InF3 (Im-3) by r2SCAN shifted to the HSE06 gap => n_∞ 1.43, high-frequency relative permittivity 2.06, index of refraction at 589 nm 1.44, Abbe number 72, threshold energy for direct absorption of 1 per micrometer 6.83 eV, theoretical energy difference ΔE (absorption onset minus band gap) 0.45 eV [experimental value: InF3 (R-3c): refractive index = 1.453 (at 589 nm)]
Mg₂InVO₆ (R3) by r2SCAN shifted to the HSE06 gap => n_∞ 2.19, high-frequency relative permittivity 4.81, index of refraction at 589 nm 2.31, long-wavelength Δn 0.100, Δn at 589 nm 0.122, Abbe number 13
Tl₂CuMnBr₅ (Cmc2₁) by r2SCAN+U+rVV10 shifted to the HSE06 gap => n_∞ 2.09, high-frequency relative permittivity 4.39, index of refraction at 589 nm 2.17, long-wavelength Δn 0.034, Δn at 589 nm 0.041, Abbe number 21
RbKCoO₃ (P2₁/m) by r2SCAN+U shifted to the HSE06 gap => n_∞ 2.03, high-frequency relative permittivity 4.12, index of refraction at 589 nm 2.23, long-wavelength Δn 0.258, Δn at 589 nm 0.413, threshold energy for direct absorption of 1 per micrometer 2.58 eV
CsZnAlAs₂ (Cmme) by r2SCAN+rVV10 shifted to the HSE06 gap => n_∞ 2.69, high-frequency relative permittivity 7.23, index of refraction at 589 nm 3.02, long-wavelength Δn 0.249, Δn at 589 nm 0.394, threshold energy for direct absorption of 1 per micrometer 2.41 eV
Ba5Bi3O (I4/mcm) by r2SCAN+rVV10 shifted to the HSE06 gap => n_∞ 3.39, high-frequency relative permittivity 11.5, index of refraction at 589 nm 3.76, long-wavelength Δn 0.534, Δn at 589 nm 0.393, threshold energy for direct absorption of 1 per micrometer 0.65 eV
MnF₅ (P2₁) by r2SCAN+U+rVV10 shifted to the HSE06 gap => n_∞ 1.99, high-frequency relative permittivity 3.97, index of refraction at 589 nm 2.35, long-wavelength Δn 0.307, Δn at 589 nm 0.516, threshold energy for direct absorption of 1 per micrometer 2.20 eV
Rb₂SiTe₃O₁₂ (R-3m) by r2SCAN shifted to the HSE06 gap => n_∞ 1.84, high-frequency relative permittivity 3.37, index of refraction at 589 nm 1.87, long-wavelength Δn 0.066, Δn at 589 nm 0.073, Abbe number 30
Rb₂NaHoF₆ (Fm-3m) by r2SCAN shifted to the HSE06 gap (remark: 4f levels left out) => n_∞ 1.44, high-frequency relative permittivity 2.06, index of refraction at 589 nm 1.44, Abbe number 100, threshold energy for direct absorption of 1 per micrometer 8.97 eV, theoretical energy difference ΔE (absorption onset minus band gap) 0.12 eV
RbCoZrSe₃ (P2₁/m) by r2SCAN+rVV10 shifted to the HSE06 gap => n_∞ 2.85, high-frequency relative permittivity 8.10, index of refraction at 589 nm 3.14, long-wavelength Δn 0.689, Δn at 589 nm 0.933, threshold energy for direct absorption of 1 per micrometer 1.14 eV
MnScInS₃ (Pnma) by r2SCAN shifted to the HSE06 gap => n_∞ 3.02, high-frequency relative permittivity 9.09, index of refraction at 589 nm 3.61, long-wavelength Δn 0.215, Δn at 589 nm 0.687, threshold energy for direct absorption of 1 per micrometer 1.71 eV
Li₄HgAs₂ (R-3m) by r2SCAN shifted to the HSE06 gap => n_∞ 2.64, high-frequency relative permittivity 6.99, index of refraction at 589 nm 3.08, long-wavelength Δn 1.026, Δn at 589 nm 1.639, threshold energy for direct absorption of 1 per micrometer 2.08 eV
Mn3Fe(PO4)4 (Pm) by r2SCAN+U shifted to the HSE06 gap => n_∞ 1.87, high-frequency relative permittivity 3.50, index of refraction at 589 nm 1.95, long-wavelength Δn 0.107, Δn at 589 nm 0.131, Abbe number 12
Pb₂CuCl₆ (P2₁/c) by r2SCAN+rVV10 shifted to the HSE06 gap => n_∞ 2.07, high-frequency relative permittivity 4.27, index of refraction at 589 nm 2.14, long-wavelength Δn 0.063, Δn at 589 nm 0.091, threshold energy for direct absorption of 1 per micrometer 2.72 eV
BaO₆H₄ (P1) by r2SCAN shifted to the HSE06 gap => n_∞ 1.61, high-frequency relative permittivity 2.59, index of refraction at 589 nm 1.62, long-wavelength Δn 0.069, Δn at 589 nm 0.073, Abbe number 64
Rb₂UF₆ (Immm) by r2SCAN+U shifted to the HSE06 gap => n_∞ 1.49, high-frequency relative permittivity 2.21, index of refraction at 589 nm 1.50, long-wavelength Δn 0.018, Δn at 589 nm 0.018, Abbe number 76 [experimental value: Rb2UF6 (phase not stated): refractive index = 1.473 (least principal value)]